Within r²SCAN with semicore states, an In atom (bonded to 5 O at 2.08 to 2.26 Å) in amorphous InGaZnO4 with a low mass density of 4.75 g cm⁻³ (sample 7, generated by quenching, no defect introduced) (remark: such values missed their lab check, which had only other elements; a learned potential made the glass) is found to have an indium-115 quadrupolar coupling C_Q of 244 MHz.